First-principles data

ωB97M(2) with measured sublimation enthalpies and rev-vdW-DF2's formation energy of the solid predicts that the reaction Al(CH3CH(CH2)CH3)3(g) + Ru(dmbd)(CO)3(g) → RuAl(s) + dmbd(g) + 3 CH3C(CH2)CH3(g) + 3 CO(g) + 3/2 H2(g) (dmbd: 2,3-dimethylbutadiene) (remark: the same calculation in ωB97M-V missed its lab check) has an enthalpy of reaction at 298 K of 3.13 eV.
rev-vdW-DF2 gives Cu(P(CH3)3)(acac) adsorbed on Al-terminated θ-CuAl2(001) precovered with 5.5 CH3 per nm² (1.83 nm² cell, acac: acetylacetonate) (remark: the surface itself rearranges; the layer rearranges into a higher form than its reference, and a lower one may exist; it may split as it lands) a net Bader charge of the adsorbate of -2.59 e, an adsorption-induced work function change of -0.85 eV and a top harmonic vibrational frequency of the adsorbed species of 3076 cm⁻¹.
r²SCAN+rVV10 gives the etch step (*NH)2(*O)SiF + HF(g) + NH3(g) → (*NH)2SiF2 + *OH + NH3(g) (HF breaking the Si-O back bond, with NH3 as the proton's relay; NH in place of two of the site's O neighbours) on (101)-oriented α-cristobalite SiO₂ with 4.9 single surface silanol groups per square nanometer (1.63 nm² surface cell) (remark: this method missed its lab check on barriers; a higher saddle may lie on the way; the products lie above the transition state; the saddle covers only a later part of the step) a saddle-point energy relative to the separated-reactant asymptote of -0.52 eV.
HSE06 on r²SCAN+rVV10 geometries predicts that wz-AlN:Zn,Ti with 8.33% Zn and 8.33% Ti as percentages of all cation sites ((0001) film, biaxial strain ε = 0%, one Al₄₀Zn₄Ti₄N₄₈ quasirandom cell, lowest-lying unconstrained +P to −P path found, 48 f.u.) (remark: not checked against measurements) has an activation barrier for ferroelectric switching of 78.0 meV per formula unit.